We ran r2SCAN meta-GGA on SnCuZr2 [No. 123] and found that its density is 7.711 g/cm3, its average nearest-neighbor distance is 3.010 angstrom, its lattice constant a is 4.337 angstrom, its c is 4.176 angstrom and its average distance from the Zr site to its 12 nearest neighbors is 3.029 angstrom. We ran GFN1-xTB (tight binding) on AlGa3PAs3 [No. 38] (+0.75% (001) biaxial strain) (remark: without LO-TO splitting) and found that its highest Γ-point phonon frequency is 322 cm-1. When AlGa2InSb4 [No. 111] (+1% (001) biaxial strain) is calculated with HSE06 hybrid DFT, the lattice constant a is 6.306 angstrom, the c is 6.200 angstrom, the density is 5.173 g/cm3, the average nearest-neighbor distance is 2.702 angstrom, the minimum first-shell distance around Ga is 2.687 angstrom and the d_max from Ga to its first coordination shell is 2.687 angstrom. When Mo2SiGe3 [C2] is calculated with WC (remark: doubtful: it includes the strain energy of another functional's geometry), the formation energy from the elements is -0.16 eV/atom. When ZnTeO4 [No. 13] (P = 4 GPa) is calculated with RS-DDH, the calculated minimum direct band gap is 3.881 eV. We ran PET-OMAD-S (machine-learned potential) on Ti2WC2Si [P63mc] and found that its bulk modulus B0 is 204 GPa. We ran DFT (PBEsol) on Al3Ga2NiSc3 [No. 189] and found that its density of states N(E) averaged over approximately EF ± 0.2 eV is 0.305 states/eV per atom, its Voigt–Reuss–Hill shear modulus is 79.17 GPa, its Hill-averaged Young's modulus is 189.5 GPa, its c11 is 196.1 GPa, its c12 is 51.26 GPa and its c13 is 66.32 GPa. We ran DFT (PBEsol) on Pb2AlNbO6 [Pmm2] and found that its bulk modulus B0 is 161 GPa. When NbMo2Se2Te4 [P3m1] (at 4.5 GPa) is calculated with r2SCAN+rVV10, the relative volume change is -8.755 %. We ran r2SCAN meta-GGA on Ag2SiSe3 [No. 14] (uniaxial strain ε = -3.6% along [010]) and found that its mean atomic volume is 24.2 Å³/atom. We ran HSE06 hybrid DFT on VZrSb [No. 139] and found that its mean atomic volume is 19.2 Å³/atom. When Ir2HfSc2 [No. 164] is calculated with HSE06 hybrid DFT, the formation energy from the elements is -1.00 eV/atom.